Computed values

Within GGA-PBE, Ba2ScTaO6 [P4/mmm] is found to have a direction-averaged hole mass mh (harmonic mean) of 1.579 m₀.
Within GGA-PBE, MgCa2TeO6 [Fm-3m] (remark: doubtful) is found to have a direction-averaged hole mass mh (harmonic mean) of 1.090 m₀.
Within DFT-LDA, demicheleite-(I) (BiSI) [Pnma] is found to have a direction-averaged hole mass mh (harmonic mean) of 1.327 m₀.
Within GGA-PBE, RbKNb2O6 [P4/mmm] (uniaxially strained by -0.8% along [001]) (remark: doubtful) is found to have a direction-averaged hole mass mh (harmonic mean) of 1.512 m₀.
Within GGA-PBE, ordered CdSe0.25Te0.75 [P3m1] (under biaxial strain of +2% in the (0001) plane, other dimensions fixed) (remark: doubtful: the gap is so narrow that the bands may be inverted) is found to have a direction-averaged hole mass mh (harmonic mean) of 0.107 m₀.
Within GGA-PBEsol, InGaAl2O6 [P-3m1] is found to have a direction-averaged hole mass mh (harmonic mean) of 1.477 m₀, a modulus of rigidity (Hill average) of 92.49 GPa, an E_Hill of 239.9 GPa, an elastic stiffness constant C11 of 310.1 GPa and an elastic stiffness constant C12 of 168.1 GPa.
Within rev-vdW-DF2, GeSc4Te7 [P-3m1] is found to have a direction-averaged hole mass mh (harmonic mean) of 0.387 m₀.
CsLiZnF4 [P4/mmm] was studied in PBE+D3, where its direction-averaged hole mass mh (harmonic mean) equals 1.614 m₀.
Within GGA-PBEsol, ZrGeSiO6 [P2] (at 10 GPa) (remark: doubtful) is found to have a direction-averaged hole mass mh (harmonic mean) of 2.923 m₀.
Within GGA-PBEsol, LuIn3O6 [Cm] (remark: doubtful) is found to have a direction-averaged hole mass mh (harmonic mean) of 4.179 m₀.
Within TPSS, perovskite TlMnF3 (uniaxially strained by +0.75% along [001]) (remark: doubtful) is found to have a direction-averaged hole mass mh (harmonic mean) of 3.131 m₀.
KLaZr2O6 [I-42m] (+1.6% (001) biaxial strain) was studied in revTPSS, where its direction-averaged hole mass mh (harmonic mean) equals 1.338 m₀.
Ba2MgCl6 [P-3m1] was studied in BLYP+D3(BJ), where its direction-averaged hole mass mh (harmonic mean) equals 4.000 m₀.
Within r2SCAN+D3(BJ), H4ScNF4 [I4/mcm] (at 4 gigapascals) (remark: doubtful) is found to have a direction-averaged hole mass mh (harmonic mean) of 1.463 m₀.
InGaS3 [C2/m] was studied in GGA-PBEsol (remark: doubtful: the gap is so narrow that the bands may be inverted), where its direction-averaged hole mass mh (harmonic mean) equals 0.166 m₀.
ordered Mg0.4Zn0.6O [Imm2] (under biaxial strain of -2.25% in the (001) plane, other dimensions fixed) was studied in DFT-LDA (remark: doubtful), where its direction-averaged hole mass mh (harmonic mean) equals 0.821 m₀.
Within SCAN, Ga2AlPAs2 [P3m1] (+1.5% biaxial strain in the (11-20) plane, other dimensions held) is found to have a direction-averaged hole mass mh (harmonic mean) of 0.153 m₀, an energy relative to the unstrained structure of 6.001 meV per atom and a mean in-plane stress σ∥ (positive = tensile) of 2.706 GPa.
BP [P-6m2] (+2% biaxial strain in the (0001) plane, other dimensions held) was studied in r2SCAN meta-GGA (remark: doubtful), where its direction-averaged hole mass mh (harmonic mean) equals 0.372 m₀.
Ba2ZrSi2O8 [P4bm] was studied in GGA-PBE (remark: doubtful), where its direction-averaged hole mass mh (harmonic mean) equals 3.146 m₀.
SnPtS4 [P-3m1] (+2% biaxial strain in the (0001) plane, other dimensions held) was studied in r2SCAN+rVV10 (remark: doubtful), where its direction-averaged hole mass mh (harmonic mean) equals 1.105 m₀.
In the lab, Si (phase not stated) shows a hole mass of 0.16 m_e (lowest hole mass). Within DFT-LDA, 2H-Si (remark: doubtful: the gap is so narrow that the bands may be inverted) is found to have a direction-averaged hole mass mh (harmonic mean) of 0.266 m₀.
Within DFT-LDA, MoSeS [P-6m2] (+1.5% (0001) biaxial strain) is found to have a direction-averaged hole mass mh (harmonic mean) of 0.726 m₀.
As measured, C (diamond, Fd-3m) has a hole mass of 1.1 m_e (single crystal, 1e+16 carriers per cm³, 300 K, type IIb, p-type, optical). lonsdaleite (C) [P6_3/mmc] was studied in GGA-PBE, where its direction-averaged hole mass mh (harmonic mean) equals 0.458 m₀.
Within PBE+D3(BJ), In2Ga2AlP5 [R3m] (at 0.5 gigapascals) is found to have a direction-averaged hole mass mh (harmonic mean) of 0.218 m₀.